Computed values

| crystal | space group | method | incompressibility [GPa] |
|---|---|---|---|
| ordered Rb1.5K0.5O | P-4m2 | DFT-PBEsol | 28 |
| HfTi2C2N | P3m1 | MACE-MPA-0 (machine-learned potential) | 262 |
| LuRuSn | P4/nmm | PET-OMat-S (machine-learned potential) | 81 |
| Nb4C2SnS | P-6m2 | DFT-PBEsol | 191 |
| BaLi4As2 | R-3m | DFT-PBEsol | 37 |
| NbRu3Co2 | P-6m2 | DFT-PBEsol | 269 |
| CaSn2S3 | I4/mmm | DFT-PBEsol | 61 |
| ErScO2 | R-3m | SevenNet-l3i5 (machine-learned potential) | 91 |
| MgLiAgTiSe4 | I-4 | SOGGA | 43 |
| Cd3Zn2SSe4 | R3m | Stillinger-Weber (force field) | 60 |
| Ta4WRu3 | P4/mmm | DFT-PBEsol | 269 |
| CaInAlCl6 | P312 | PET-MAD-S 1.6 (machine-learned potential) | 20 |